1. a-InGaZnO (In:Ga:Zn = 3:1:1) with one O atom replaced by F, at an O position whose bonds to In were 2.12, 2.24, 2.34 and 2.37 Å long before the defect was created: DD-PBE0 (remark: a learned potential made the glass; not checked against measurements; one site in one model; the ion has left its site, so it's more like an interstitial near a neutral vacancy; a lower form of another sort isn't counted) transition level (-/+) below E$_c$ -0.72 eV
2. a-InGaZnO (In:Ga:Zn = 4:1:1) with one O atom replaced by F, on O site, pre-defect bond distances to Ga/In/In = 1.82/2.11/2.17 Å: HSE06 (relaxed in HSE06) (remark: a learned potential made the glass; not checked against measurements; one site in one model) transition level (-/+) below E$_c$ -1.45 eV